Simulation summary

Task: estimate the r2SCAN meta-GGA result for the 13 O atoms (those within 4 Å of the defect) at an O vacancy holding one H (charge +1; as H on metal; the missing O was bonded to 1 In and 3 Zn; nearest metals Zn at 1.8 Å, Zn at 2.0 Å, In at 2.4 Å, Zn at 2.5 Å and Zn at 3.0 Å) in amorphous In-Zn mixed oxide with a molar In-to-Zn ratio of 1:3 (remark: not checked against measurements; a learned potential made the glass; without the cell's charged background, about 0.2 eV higher per unit of positive charge).
Answer: mean initial-state ΔEB(O 1s) relative to the same atoms with no defect 0.17 eV